Calculated properties

According to DFT-r2SCAN, orthorhombic Ir3Fe2Cr [Cmmm, orthorhombic] has a main component V_zz of the EFG tensor at Cr of -1.42 ×10²¹ V/m², an EFG asymmetry parameter η at the Cr site of 0.21, a Cr NQCC (absolute value) of 5.16 MHz and a highest ν_NQR(Cr) of 2.60 MHz. At the r2SCAN+rVV10 level, CH3KN2O [Pbca] shows an E_form of -0.7 eV per atom. At the DFT-HSE06 level, orthorhombic ordered Na2AuAs0.5P0.5 [Amm2, orthorhombic] shows a computed energy gap of 0.8 eV. At the DFT-r2SCAN level, V4CoRu5 [P4/mmm] shows a mean imaginary part of the interband dielectric function from 800 to 2500 nm of 53. At the DFT-r2SCAN level, orthorhombic Ga4Ir2YLa [Amm2, orthorhombic] shows a volume-normalised absorption cross-section of a small spherical particle in water over 400–700 nm of 16 μm²/μm³ and a volume-normalised absorption cross-section of a small spherical particle in water over 700–1350 nm of 5.6 μm²/μm³. At the r2SCAN shifted to the HSE06 gap level, tetragonal Mg2BaN2 [I4/mmm, tetragonal] shows a n(E ⊥ c) at 589 nm of 2.40 and an index of refraction for c-polarized light (589 nm) of 2.54. According to DFT-r2SCAN, monoclinic ordered Hf0.75Ti0.25Si [Pm, monoclinic] has a spectral reflectance R(λ) at 450 nm of 44 %, a spectral reflectance R(λ) at 550 nm of 47 %, a spectral reflectance R(λ) at 633 nm of 52 % and a spectral reflectance R(λ) at 650 nm of 53 %. At the r2SCAN+rVV10 level, monoclinic UTe4Cl6 [C2/m, monoclinic] shows a computed energy gap of 0.0 eV. According to r2SCAN shifted to the HSE06 gap, Na2WO2F4 [Pbcn] has a refractive index extrapolated to infinite wavelength of 1.60, an electronic part of the relative permittivity (ε_el) of 2.56, a refractive index at a wavelength of 589 nm of 1.62, a long-wavelength birefringence of 0.090, a birefringence value (Δn) at λ = 589 nm of 0.099 and an Abbe value of 42. According to r2SCAN+U, tetragonal NbCu2SmSr2O8 [I4/mcm, tetragonal] has a ⟨V_Bader⟩(Sr) of 16.3 Å^3, a ⟨V_Bader⟩(Sm) of 14.3 Å^3, a ⟨V_Bader⟩(Cu) of 9.5 Å^3, a ⟨V_Bader⟩(Nb) of 8.8 Å^3 and a ⟨V_Bader⟩(O) of 12.6 Å^3. According to DFT-r2SCAN, ScPd2Au [P4/mmm] has a CIELAB lightness L* of 83, a redness (a*) of 0.00, a b* (CIELAB color) of -5 and a chroma (C*_ab) of 5. According to DFT-r2SCAN, ScHfW4 [F-43m] has a bulk modulus of 211 GPa.